{"formula": "TiSi2", "sg": "Cmcm", "case": "freestanding 0.9 nm thick membrane with (010) surface orientation, made, slab of 6 atomic layers cleaved to leave Si 1.99 Å above the underlying Ti plane on each face", "xc": "PBEsol on rescaled r2SCAN geometries", "remark": "this method missed its lab check on elements' work functions", "Φ [eV]": 5.18}
{"formula": "Ir", "sg": "Fm-3m", "case": "unsupported nanowire of diameter 0.81 nm with its axis along [111], made, 24 atoms/cell", "xc": "r2SCAN meta-GGA", "remark": "this method missed its lab check on elements' work functions; magnetic here, unlike the bulk, perhaps spuriously", "Φ [eV]": 4.94}
{"formula": "Nb on Fe(100) in pseudomorphic registry", "case": "2 ML", "xc": "r2SCAN+rVV10", "surface work function [eV]": 4.66, "minimum first-layer–substrate Fe distance [Å]": 2.72, "atoms-in-molecules (AIM) charge per atom of the first layer [e]": 0.43, "size of the outermost atomic layer's Hirshfeld spin moment, per atom [Bohr magnetons]": 0.15, "E_d − E_F of the surface layer [eV]": 0.84}
{"formula": "pseudomorphic Nb on bare WC(0001), ending in W", "case": "3 monolayers", "xc": "r2SCAN+rVV10", "surface work function [eV]": 4.79, "minimum first-layer–substrate W distance [Å]": 2.80, "atoms-in-molecules (AIM) charge per atom of the first layer [e]": 0.20, "size of the outermost atomic layer's Hirshfeld spin moment, per atom [Bohr magnetons]": 0.00, "E_d − E_F of the surface layer [eV]": 0.91}
{"formula": "pseudomorphic Ta on Ir(100)", "case": "1 monolayer", "xc": "r2SCAN+rVV10", "surface work function [eV]": 5.06, "minimum first-layer–substrate Ir distance [Å]": 2.77, "atoms-in-molecules (AIM) charge per atom of the first layer [e]": 0.58, "size of the outermost atomic layer's Hirshfeld spin moment, per atom [Bohr magnetons]": 0.00, "E_d − E_F of the surface layer [eV]": 0.78}
{"formula": "CuAl2", "sg": "I4/mcm", "case": "freestanding 0.5 nm thick membrane with (100) surface orientation, made, 5 atomic planes thick, aluminum outermost on each side, initially 1.09 Å from the aluminum plane beneath", "xc": "RPBE on rescaled r2SCAN geometries", "remark": "this method missed its lab check on elements' work functions", "Φ [eV]": 4.51}
{"formula": "IrAl", "sg": "Pm-3m", "case": "freestanding 3.03 nm thick membrane with (111) surface orientation, made, 35-atomic-layer slab with two Al-terminated surfaces", "xc": "r2SCAN meta-GGA", "remark": "this method missed its lab check on elements' work functions", "Φ [eV]": 4.83}
{"formula": "NiAl", "sg": "Pm-3m", "case": "freestanding 1.21 nm thick membrane with (110) surface orientation, made, 6 atomic layers thick, top surface covered by an ordered nitrogen overlayer at 8.6 atoms nm⁻²", "xc": "r2SCAN meta-GGA", "remark": "this method missed its lab check on elements' work functions; the adsorbed layer is unstable against desorbing as molecules", "mean work function φ (upper and lower surfaces) [eV]": 5.36}
{"formula": "overlayer of Cl atoms on TiSi(210) (Si termination, b < c < a)", "case": "0.97 nm² surface supercell", "xc": "rev-vdW-DF2", "remark": "at best metastable in rev-vdW-DF2; may be far too high, as forms that rebuild the surface were set aside", "work function at a coverage of 13.3 per nm² [eV]": 5.71, "average Bader charge per adsorbate at a coverage of 13.3 nm⁻² [e]": -0.59}
{"formula": "Re on Cu(100) in pseudomorphic registry", "case": "3 ML", "xc": "r2SCAN+rVV10", "surface work function [eV]": 5.18, "minimum first-layer–substrate Cu distance [Å]": 2.70, "atoms-in-molecules (AIM) charge per atom of the first layer [e]": -0.01, "size of the outermost atomic layer's Hirshfeld spin moment, per atom [Bohr magnetons]": 0.00, "E_d − E_F of the surface layer [eV]": -1.29}
{"formula": "pseudomorphic Fe on bare TiC(100)", "case": "1 monolayer", "xc": "r2SCAN+rVV10", "surface work function [eV]": 4.12, "minimum first-layer–substrate C distance [Å]": 1.92, "atoms-in-molecules (AIM) charge per atom of the first layer [e]": 0.15, "size of the outermost atomic layer's Hirshfeld spin moment, per atom [Bohr magnetons]": 3.55, "E_d − E_F of the surface layer [eV]": -1.62}
{"formula": "NH2/Ni(111)", "case": "0.85 nm² surface supercell", "xc": "rev-vdW-DF2", "work function at a coverage of 1.2 per nm² [eV]": 4.79, "average Bader charge per adsorbate at a coverage of 1.2 nm⁻² [e]": -0.33, "work function at a coverage of 2.4 per nm² [eV]": 4.31, "average Bader charge per adsorbate at a coverage of 2.4 nm⁻² [e]": -0.34, "work function at a coverage of 3.5 per nm² [eV]": 3.89, "average Bader charge per adsorbate at a coverage of 3.5 nm⁻² [e]": -0.36}